Simulation summary

Within HSE12s, a neutral Al vacancy in SrZn2AlSi [I4mm] (25-atom cell) is found to have a density of electronic states g(E) within roughly 0.4 eV on either side of the Fermi level of 0.282 states/eV per atom.